Crystal & Symmetry & Method & Formation energy [eV/atom] \\
\hline
BaTcO$_3$ & No. 194 & r2SCAN meta-GGA & -2.31 \\